First-principles data

Crystal	Symmetry	System	Theory	Remark	Net p spin on the atom (in its PAW sphere) [electrons]
monoclinic HfO₂	P2₁/c	Ti_Hf–Si_Hf, charge +1, spin 1/2, about C1 symmetry, nucleus: O with 3 Hf at 2.04 to 2.14 Å, 4.8 Å from the atom with the most spin	HSE06	a lower, rearranged state exists	0.022
α-Al₂O₃	R3̄c	point defect Cd_Al, charge +1, spin 1, about C3 symmetry, nucleus: O with 4 Al at 1.86 to 1.98 Å, 2.6 Å from the atom with the most spin, mean of 3 alike	HSE06	-	0.031
beta-Si₃N₄	-	point defect Ir_Si, charge 0, spin 1/2, about Cs symmetry, nucleus: N with 2 Si at 1.71 Å and 1 Ir at 1.86 Å, 1.86 Å from the atom with the most spin	HSE06	-	0.039
quartz-type GeO₂	-	Hᵢ–N_O, charge +1, spin 1/2, about C1 symmetry, nucleus: N with 1 H at 1.04 Å and 2 Ge at 1.91 to 1.92 Å, part of the defect and with the most spin	HSE06	-	0.596
4H-SiC	P63mc	Ga on Si's site next to interstitial O, 4H polytype, charge 0, spin 1/2, on the quasi-cubic site of Si, about Cs symmetry, nucleus: O with 1 C at 1.35 Å, 1 Si at 1.65 Å and 1 Ga at 2.01 Å, part of the defect, 1.35 Å from the atom with the most spin	HSE06	-	0.068
hexagonal GaN	-	point defect Ptᵢ, charge +1, spin 1/2, about C1 symmetry, nucleus: N with 3 Ga at 1.90 to 2.05 Å and 1 Pt at 1.97 Å, 1.97 Å from the atom with the most spin	HSE06	-	0.162
hexagonal BN	-	Hᵢ–Mg_B, at the measured lattice, charge -1, spin 1/2, about Cs symmetry, nucleus: N with 3 B at 1.43 to 1.48 Å, 1.48 Å from the atom with the most spin, mean of 2 alike	HSE06	this charge is never the stable one	0.017
baddeleyite (ZrO₂)	-	point defect Ga_Zr, charge +2, spin 3/2, about C1 symmetry, nucleus: O with 3 Zr at 2.09 to 2.17 Å and 1 O at 2.30 Å, 5.15 Å from the atom with the most spin	HSE06	a lower, rearranged state exists	0.258